## ZnSiO3 (R3c)
rigid-ion Morse (force field) results
G_Hill: 74.83 GPa
polycrystalline Young's modulus (Hill): 198.4 GPa
single-crystal elastic constant C11: 406.2 GPa
single-crystal elastic constant C12: 166.6 GPa
single-crystal elastic constant C13: 73.11 GPa
single-crystal elastic constant C33: 308.8 GPa

## SbSe2S3F (P1, #1), on the lattice of AsSe2S3F
BEEF-vdW results
remark: doubtful: it relaxed to a cell whose proportions differ from the given one's by over 8%
calculated minimum vertical band gap: 1.022 eV